First-principles data

Formula & Space group & Method & Total magnetic moment per atom [μB per atom] \\
\hline
LiBO$_{2}$ & #92 & r2SCAN & 0.00 \\